Simulation summary

Ti4NiAgAl6 intermetallic [Imm2, #44], neutral point defect v_Al (site 3 of 6), 24-atom cell, from the pure elements; r2SCAN-L (remark: doubtful: it includes the strain energy of another functional's geometry); defect formation enthalpy ΔH_f 2.23 eV
Ru2AlGa3 intermetallic [C2, #5]; HSE; Al–neighbour distance averaged over the 10 closest atoms 2.654 Å; Ga–neighbour distance averaged over the 10 closest atoms 2.655 Å
kotulskite (palladium monotelluride), point defect Mg_Pd, 1 in 16; GGA-PBEsol; electronic density of states near the Fermi level (within about 0.4 eV) 0.500 states/eV per atom
HfO2 [Pmn21], (100) surface, 8.5 Å film; r²SCAN; electron affinity χ 1.93 eV [experiment: HfO2 (phase not stated): electron affinity 2.5 eV]
Al5As3Sb2 [Cm, #8], point defect Bi_Sb (site 1 of 2), 1 in 6; HSE (remark: doubtful: it includes the strain energy of another functional's geometry); energy of substitution 0.61 eV
SrRh2Sn2 intermetallic [P4/nmm, #129], neutral point defect v_Sr, 30-atom cell; r²SCAN; electronic density of states near the Fermi level (within about 0.4 eV) 0.516 states/eV per atom
ScCoCuSn [F-43m], neutral Co-on-Cu antisite, 32-atom cell; r²SCAN; average outward relaxation of the first-neighbor shell around the defect -0.032 Å; largest displacement magnitude among host-lattice atoms 0.034 Å
HfZr3Co4Zn2 intermetallic [C2, #5]; r²SCAN; electronic density of states near the Fermi level (within about 0.4 eV) 0.834 states/eV per atom; enthalpy of mixing ΔH_mix from the Immm end members Hf2Co2Zn and Zr2Co2Zn 1.249 meV/atom
Na3SbCo2O6 [C2/m, #12], (010) facet, 13.6 Å film; HSE (remark: doubtful: it includes the strain energy of another functional's geometry); specific surface energy 0.57 J/m²
TaVMn2Ir2Al2 [P-4m2], neutral Mn-on-Ta antisite, 32-atom cell; r2SCAN+rVV10 (remark: doubtful: the run may have ended in a false, metastable or unconverged electronic or spin state); electronic density of states near the Fermi level (within about 0.4 eV) 0.457 states/eV per atom; spin polarization near E_F -35.39 %; net spin magnetisation per cell 7.947 μB; highest spin moment of any atom 3.730 μB
WRu2Si [P4/mmm]; GGA-PBEsol (remark: without LO-TO splitting); highest phonon wavenumber at q = 0 (without LO–TO splitting) 356 cm-1
Sc3Pd2In3 [P-62m], (10-10) surface, 12.8 Å film; optB88-vdW; electronic density of states near the Fermi level (within about 0.2 eV) 0.804 states/eV per atom
CaPS3 [R-3, #148], isolated sheet, 1 layer; PET-MAD-S 1.6+D3(BJ) (machine-learned potential); E_form -1.23 eV atom⁻¹
Ca2PdAu3In2 intermetallic [P3m1, #156], point defect Ba_Ca (14-fold site), 1 in 8; GGA-PBEsol; energy of substitution 0.81 eV
Pb4SnSeTe4 [R-3m, #166], point defect In_Sn, 1 in 4; r²SCAN; energy of substitution 0.03 eV
Ta2VMo3 [R-3m]; r²SCAN; D_calc 11.80 g/cm³; average nearest-neighbor distance 2.736 Å; lattice parameter a 5.198 Å; c 12.64 Å; V–neighbour distance averaged over the 6 closest atoms 2.587 Å; Mo–neighbour distance averaged over the 6 closest atoms 2.595 Å